DFT results

Pd5AuIn4 in P4/mmm, tetragonal, neutral antisite Pd on the Au sublattice, 40-atom host supercell, chemical potentials taken from the elemental phases | PET-OMat-S (machine-learned potential) | E_f 0.0 eV
CsAgZrF6 in P312, trigonal, neutral O interstitial, 27-atom host supercell, chemical potentials taken from the elemental phases | r²SCAN (remark: doubtful) | E_f 1.7 eV
Mg2Ni3B in R-3m, rhombohedral, neutral Ni-site vacancy, 24-atom host supercell, chemical potentials taken from the elemental phases | GGA-PBEsol | E_f 1.8 eV
WGeAs in C2/m, monoclinic, neutral Ge-site vacancy, 36-atom host supercell, chemical potentials taken from the elemental phases | r²SCAN | E_f 3.1 eV
In4As3Sb in Pmm2, orthorhombic, neutral In-site vacancy (next to 3 As and 1 Sb), 32-atom host supercell, chemical potentials taken from the elemental phases | SevenNet-l3i5 (machine-learned potential) | E_f 1.3 eV
YPd3AuB in P-31m, trigonal, neutral B-site vacancy, 36-atom host supercell, chemical potentials taken from the elemental phases | r2SCAN+SOC (remark: doubtful: it includes the strain energy of another functional's geometry) | E_f 0.2 eV
Mg5ZnO6 in P-3m1, trigonal, neutral Mg-site vacancy (site 2 of 3), 48-atom host supercell, chemical potentials taken from the elemental phases | r²SCAN | E_f 9.1 eV
In3Ga4AsSb6 in P1, triclinic, neutral antisite As on the Ga sublattice (site 1 of 4), 28-atom host supercell, chemical potentials taken from the elemental phases | HSE (remark: doubtful: it includes the strain energy of another functional's geometry) | E_f 1.7 eV
MgIn2Ga9 in P4/mmm, tetragonal, neutral Ga-site vacancy (site 1 of 4), 24-atom host supercell, chemical potentials taken from the elemental phases | GGA-PBEsol (remark: doubtful) | E_f 0.4 eV
Zr2Ta3WC6 in P-3m1, neutral O interstitial, 36-atom cell, from the pure elements | HSE (remark: doubtful: it includes the strain energy of another functional's geometry) | E_f 1.4 eV
TiSiC2 in P-4m2, neutral Ti-on-Si antisite, 32-atom cell, from the pure elements | r²SCAN | E_f 0.2 eV
TlGaO2 in Ima2, orthorhombic, neutral Tl-site vacancy, 32-atom host supercell, chemical potentials taken from the elemental phases | SOGGA (remark: doubtful: it includes the strain energy of another functional's geometry) | E_f 1.6 eV
Sc3Cu4Si4 in C2/m, neutral Si vacancy (3-fold site), 33-atom cell, from the pure elements | LDA (remark: doubtful: it includes the strain energy of another functional's geometry) | E_f 3.2 eV
Hf4Se7Te in P3m1, trigonal, neutral Hf-site vacancy (site 3 of 4), 36-atom host supercell, chemical potentials taken from the elemental phases | rVV10 | E_f 6.7 eV
La3ScO6 in Amm2, orthorhombic, neutral La-site vacancy (site 2 of 2), 30-atom host supercell, chemical potentials taken from the elemental phases | GGA-PBEsol | E_f 13.0 eV
La6Ge3I5 in P-1, triclinic, neutral La-site vacancy (next to 4 Ge and 2 I), 28-atom host supercell, chemical potentials taken from the elemental phases | GGA-PBEsol | E_f 4.7 eV
CuGa4AlO8 in F-43m, cubic, neutral O-site vacancy (next to 1 Cu and 3 Ga), 28-atom host supercell, chemical potentials taken from the elemental phases | MACE-MPA-0 (machine-learned potential) | E_f 4.3 eV
NbTi3O8 in Pmm2, neutral Nb-on-Ti antisite (site 1 of 3), 24-atom cell, from the pure elements | rev-vdW-DF2 (remark: doubtful: it includes the strain energy of another functional's geometry) | E_f 2.4 eV
EuPtSi in P2_13, cubic, neutral antisite Eu on the Pt sublattice, 24-atom host supercell, chemical potentials taken from the elemental phases | r²SCAN | E_f 4.2 eV
Y8P3S4 in C2/m, monoclinic, neutral P-site vacancy (site 1 of 2), 30-atom host supercell, chemical potentials taken from the elemental phases | r²SCAN | E_f 4.2 eV
Mg12PdIn3 in P4/mmm, tetragonal, neutral B interstitial, 32-atom host supercell, chemical potentials taken from the elemental phases | r²SCAN | E_f 1.4 eV
Cs2RbInI4 in P2/m, monoclinic, neutral In-site vacancy, 32-atom host supercell, chemical potentials taken from the elemental phases | PET-OMat-S (machine-learned potential) | E_f 0.6 eV
ScMoO4F in C2/m, neutral F interstitial, 28-atom cell, from the pure elements | GGA-PBEsol | E_f -0.2 eV
W8Mo in I4/mmm, tetragonal, neutral N interstitial, 27-atom host supercell, W-rich regime | r²SCAN (remark: doubtful) | E_f 1.4 eV